* Si–Si bond rupture in aqueous medium with HF as the etching species (silicon represented by the cluster SiH2F–SiH3), 3 further explicit waters, etchant at 1 mol/L, associative path: DLPNO-CCSD(T)/CBS//B3LYP-D4 plus ωB97M-V/SMD solvation (remark: this method missed its lab check; the change with temperature is unreliable) log10 of the Eyring rate per bond in s⁻¹ (80 °C, 1 mol/L of etchant) -2.4
* La-substituted ZrO2 in the monoclinic P21/c structure (6.25% of cation sites, filled layer by layer in adjacent planes normal to the polar phase's c axis) with charge-balancing vacancies on 1.56% of the O sublattice, stress-free, Zr30La2O63 cell: r2SCAN (remark: not checked against measurements) energy relative to the polar Pca21 phase -21.9 meV per formula unit